SrLaCuO4 (Cmcm, #63) by rSCAN (remark: doubtful: it includes the strain energy of another functional's geometry) -> formation energy -2.52 eV per atom
Co2S3O8 (C2/c) by PBE+U -> formation energy -1.50 eV per atom
CoTi2 (Fm-3m) by r2SCAN (remark: doubtful: it includes the strain energy of another functional's geometry) -> formation energy 0.04 eV per atom
HfWCAl (R3m, #160) by PBEsol -> formation energy -0.35 eV per atom